{"formula": "BPSG dielectric containing three boron and two phosphorus atoms per 14 silicon atoms (represented by Si28B6P4O75)", "case": "reaction P=O + HCl → P(Cl)-OH of one molecule with one P=O bond, at one 1.45 Å bond picked for a low transition state, with the attacked P bonded to 4 O, and the double bond's O to 1 P", "xc": "PBE0-D3(BJ) on r²SCAN+rVV10 geometries", "remark": "the glass is a bond-switching model", "theoretical supercell bandgap at the Γ point prior to insertion of the molecule [eV]": 7.81, "theoretical E_g(Γ) of the cell in the reactant complex [eV]": 7.25, "theoretical zone-center band gap of the reacted supercell [eV]": 6.98}
{"formula": "amorphous GeS2", "case": "reaction S-S + CH3OH → S-OCH3 + H-S of one molecule with one S-S bond, at one 2.06 Å bond picked for a low transition state, with the attacked S bonded to 1 S and 1 Ge, and the leaving S to 1 S and 1 Ge at an angle of 93° to the bond", "xc": "PBE0-D3(BJ) on r²SCAN+rVV10 geometries", "remark": "a learned potential made the glass; the highest of 2 saddles; a higher saddle may lie on the way", "theoretical gamma-point energy gap of the simulation cell at the TS geometry [eV]": 3.14}